First-principles data

KSrSb in P63/mmc, (10-10) surface, 20.0 Å film by PET-OMat-S (machine-learned potential) -> surface energy γ 0.74 J/m2
tetragonal Ti-Nb-Mo-Ni compound Ti$_{2}$Nb$_{2}$MoNi in P4mm, no. 99 by PET-OMat-S (machine-learned potential) -> ΔE$_{mix}$ vs. P4/mmm Ti$_{4}$MoNi and P4/mmm Nb$_{4}$MoNi -20.04 meV/atom
monoclinic In$_{3}$AlN$_{3}$As in Pm, no. 6, neutral In antisite on the Al site, 32 atoms per supercell by HSE -> mean density of states in a window of roughly ±0.4 eV centred on E$_{F}$ 0.092 states/eV per atom
Sc$_{4}$SiPS$_{2}$, thin film exposing the (100) face, roughly 10 Å in thickness, outermost Sc sites occupied by Al by GGA-PBEsol -> work function 4.69 eV
hexagonal Au-Zn-Ga compound Au$_{2}$ZnGa$_{2}$ in P6$_{3}$/mmc, no. 194, Cd-on-Au substitution, 1 in every 12 substituted by HISS -> mean density of states in a window of roughly ±0.4 eV centred on E$_{F}$ 0.283 states/eV per atom
PdNb2TeSe5 in Cm by r²SCAN -> mean density of states in a window of roughly ±0.4 eV centred on E$_{F}$ 0.182 states/eV per atom
tetragonal ordered Cs$_{0.5}$Rb$_{0.5}$Sn$_{2}$Br$_{5}$ in I422, no. 97 by N12-SX -> theoretical E$_{gap}$ 3.26 eV
monoclinic MoTlOI$_{4}$ in C2, no. 5, nanosheet, 1L by rVV10 (remark: not the ground state) -> electron effective mass m* 0.40 m_0
VO2 in C2/m by GGA-PBEsol -> E$_{f}$ -2.40 eV per atom [experiment: V2O4 (P21/c): formation enthalpy = -342 kcal/mol (298 K)]
triclinic cesium vanadium sulfide (CsVS$_{3}$) in P-1, no. 2, (110) surface plane, 9.9 Å thick film by DFT-LDA -> mean density of states in a window of roughly ±0.2 eV centred on E$_{F}$ 0.304 states/eV per atom, electron spin polarization in an energy window around E$_{F}$ -1.21 %, maximum spin magnetic moment on a single atom 0.405 Bohr magnetons
trigonal Mg-Au-Ag compound Mg$_{3}$AuAg$_{2}$ in P-3m1, no. 164, neutral Ag antisite on the Au site, 36 atoms per supercell by GGA-PBEsol (remark: doubtful) -> mean density of states in a window of roughly ±0.4 eV centred on E$_{F}$ 0.265 states/eV per atom
triclinic Na$_{3}$MgHP$_{2}$O$_{8}$ in P-1, no. 2, Si-on-P substitution, 1 in every 6 substituted by HSE -> theoretical widest gap in the density of states around E$_{F}$ 5.054 eV, theoretical highest occupied to lowest unoccupied eigenvalue gap 1.613 eV, net spin magnetic moment per cell 1 Bohr magnetons, maximum spin magnetic moment on a single atom 0.588 Bohr magnetons
NiAgSe3 in C2/m, (010) surface, 17.3 Å film by GGA-PBEsol -> surface energy γ 0.86 J/m2
VAu in P21/m, (100) surface, 8.2 Å film by HSE -> theoretical E$_{gap}$ 0.00 eV
tetragonal Cs$_{2}$WOBrCl$_{4}$ in I4mm, no. 107 by r²SCAN -> density ρ 4.087 g/cc, nearest-neighbor distance averaged over all atoms 2.559 Å, a-axis length 7.276 Å, c-axis lattice parameter 10.55 Å, mean shortest distance from Br to any other atom 2.766 Å, mean shortest distance from Cl to any other atom 2.389 Å
Ti2Al3, (100) film, about 8 Å thick ({110} on the underlying cubic axes), with Si for the outermost Al by GGA-PBEsol -> work function 3.92 eV